Simulation summary

Crystal & Case & Theory & Remark & 0 K thermochemical threshold energy [eV] \\
\hline
the gas-phase ion-pair formation e⁻ + Al2Cl6 → AlCl3⁺ + AlCl3⁻ + e⁻ & - & B2GP-PLYP-D3(BJ)//ωB97X-D3(BJ) & not checked against measurements & 11.45 \\
gas-phase dissociative electron attachment e⁻ + WCl5(OMe2) → WCl5⁻ + Me2O & - & r²SCAN-D4//ωB97X-D3(BJ) & not checked against measurements & -2.33 \\
gas-phase dissociative electron attachment e⁻ + MoO2Cl2(py) → MoOCl2(py)⁻ + O & py: pyridine & ωB97M-V//ωB97X-D3(BJ) & not checked against measurements; spin-contaminated & 3.71 \\
electron-attachment-induced OH loss from gas-phase SiF$_2$(OH) giving SiF$_2$⁻ & - & r²SCAN-D4//ωB97X-D3(BJ) & not checked against measurements & 3.14 \\
gas-phase dissociative ionization e⁻ + Mg(OEt) → Mg⁺ + OEt + 2 e⁻ & - & r²SCAN-D4//ωB97X-D3(BJ) & not checked against measurements; a structure keeps a stray imaginary mode & 9.93 \\
gas-phase dissociative ionization e⁻ + ZnH(SMe) → Zn(SMe)⁺ + H + 2 e⁻ & - & r²SCAN-D4//ωB97X-D3(BJ) & not checked against measurements & 11.15 \\
dissociative electron capture by Ru(NH$_2$) to form Ru + NH$_2$⁻ in the gas phase & - & r²SCAN-D4//ωB97X-D3(BJ) & not checked against measurements; an atom's spin-orbit lowering may be too small & 2.16 \\
gas-phase dissociative ionization e⁻ + InMe2(OSiMe3) → InMe(OSiMe3)⁺ + CH3 + 2 e⁻ & - & PBE0-D3(BJ)//ωB97X-D3(BJ) & not checked against measurements & 8.93 \\
the gas-phase dissociative electron attachment e⁻ + GeBr → Ge⁻ + Br & - & CCSD(T)//ωB97X-D3(BJ) & not checked against measurements & 2.14 \\
gas-phase dissociative ionization e⁻ + SiH3(iPr) → SiH3⁺ + iPr + 2 e⁻ & - & ωB97M-V//ωB97X-D3(BJ) & not checked against measurements & 11.43 \\
gas-phase dissociative ionization e⁻ + Si(CH2SiMe3)Cl3 → Si(CH2SiMe3)Cl2 + Cl⁺ + 2 e⁻ & - & B2GP-PLYP-D3(BJ)//ωB97X-D3(BJ) & not checked against measurements & 17.59 \\
gas-phase ion-pair formation e⁻ + Et2S2 → CH3CHSSCH2CH3⁺ + H⁻ + e⁻ & parent molecule: diethyl disulfide & PBE0-D3(BJ)//ωB97X-D3(BJ) & not checked against measurements & 9.71 \\
gas-phase dissociative ionization e⁻ + TiCpF → TiCp⁺ + F + 2 e⁻ & - & PBE0-D3(BJ)//ωB97X-D3(BJ) & not checked against measurements & 12.10 \\
gas-phase dissociative ionization e⁻ + TiCl2(OMe)2 → TiCl2(OMe) + OCH3⁺ (rearranged) + 2 e⁻ & - & r²SCAN-D4//ωB97X-D3(BJ) & not checked against measurements & 11.55 \\
reaction FeH(CO)$_3$(g) + e⁻ → FeH(CO)$_2$⁻(g) + CO⁺(g) + e⁻ & - & ωB97M-V//ωB97X-D3(BJ) & not checked against measurements; the double hybrid and the other functionals disagree; spin-contaminated & 14.04 \\
electron-attachment-induced fragmentation of an isolated (CuBr)2 cluster into CuBr⁻ and CuBr & - & PBE0-D3(BJ)//ωB97X-D3(BJ) & not checked against measurements & 0.87 \\
gas-phase dissociative ionization e⁻ + GaCl2(dmae) → GaCl(dmae) + Cl⁺ + 2 e⁻ & dmae: 2-dimethylaminoethoxo & ωB97M-V//ωB97X-D3(BJ) & not checked against measurements & 17.55 \\
gas-phase dissociative electron attachment e⁻ + isoprene → CH3C(CH2)CHCH⁻ + H & parent molecule: 2-methyl-1,3-butadiene & r²SCAN-D4//ωB97X-D3(BJ) & not checked against measurements & 3.60 \\
the gas-phase dissociative electron attachment e⁻ + Ta(SH)5 → Ta(SH)4 + SH⁻ & - & r²SCAN-D4//ωB97X-D3(BJ) & not checked against measurements & 0.34 \\
reaction C$_6$F$_{12}$O(g) + e⁻ → CF$_3$CFC(O)CF$_2$CF$_3$(g) + CF$_3$⁻(g) & parent molecule: perfluoro(2-methyl-3-pentanone) & ωB97M-V//ωB97X-D3(BJ) & not checked against measurements & 1.59 \\
Mn(CO)4⁻ + Cl dissociation channel of electron attachment to an isolated MnCl(CO)4 molecule & - & PBE0-D3(BJ)//ωB97X-D3(BJ) & not checked against measurements; the double hybrid and the other functionals disagree & 1.54 \\
electron-attachment-induced H$_2$O loss from gas-phase HfCl$_4$(OH$_2$) giving HfCl$_4$⁻ & - & ωB97M-V//ωB97X-D3(BJ) & not checked against measurements & -0.53 \\
gas-phase dissociative electron attachment e⁻ + BMe(OtBu) → BMe + OtBu⁻ & - & PBE0-D3(BJ)//ωB97X-D3(BJ) & not checked against measurements & 3.23 \\
gas-phase dissociative electron attachment e⁻ + InH2(SMe) → InH2⁻ + SMe & - & B2GP-PLYP-D3(BJ)//ωB97X-D3(BJ) & not checked against measurements & 1.80 \\
F-loss channel forming Si(OH)⁻ in DEA to gaseous SiF(OH) & - & B2GP-PLYP-D3(BJ)//ωB97X-D3(BJ) & not checked against measurements & 6.13 \\
gas-phase dissociative electron attachment e⁻ + IrCp(SMe2) → Ir(SMe2) + Cp⁻ & - & ωB97M-V//ωB97X-D3(BJ) & not checked against measurements; a ground state's spin is unsure & 1.63 \\
the gas-phase dissociative electron attachment e⁻ + Hf(NMe2)(OH) → Hf(NMe2) + OH⁻ & - & CCSD(T)//ωB97X-D3(BJ) & not checked against measurements & 3.92 \\
gas-phase electron-impact dissociative ionization TiCl(OH)$_2$ + e⁻ → OH⁺ + TiCl(OH) + 2e⁻ & - & PBE0-D3(BJ)//ωB97X-D3(BJ) & not checked against measurements & 17.87 \\
gas-phase DEA reaction BiI$_2$ + e⁻ → BiI + I⁻ & - & B2GP-PLYP-D3(BJ)//ωB97X-D3(BJ) & not checked against measurements & -1.15 \\
gas-phase dissociative electron attachment e⁻ + GaMe2(CH2Ph) → GaMe(CH2Ph)⁻ + CH3 & - & B2GP-PLYP-D3(BJ)//ωB97X-D3(BJ) & not checked against measurements & 1.81 \\
the gas-phase ion-pair formation e⁻ + RhCp(CO)(SMe2) → Rh(CO)(SMe2)⁺ + Cp⁻ + e⁻ & - & B2GP-PLYP-D3(BJ)//ωB97X-D3(BJ) & not checked against measurements; a ground state's spin is unsure & 8.68 \\
gas-phase dissociative electron attachment e⁻ + GaMeCl → GaCl⁻ + CH3 & - & PBE0-D3(BJ)//ωB97X-D3(BJ) & not checked against measurements & 0.63 \\